Computed values

WC gives Ti5Cr (Cmmm) (+4.5% shear strain between [001] and [010]) a calculated band gap of 0.00 eV.
DFT (r2SCAN) predicts that Pb5Ge2Sn3 (Imm2, orthorhombic) (+2% equibiaxial strain in (010)) has a calculated band gap of 0.00 eV.
DFT (r2SCAN) gives Ru2NiAl (Fm-3m) (+1% biaxial strain in the (001) plane) a calculated band gap of 0.00 eV.
r2SCAN+SOC predicts that Rb2MgBr2Cl2 (I4/mmm) has a calculated band gap of 5.04 eV.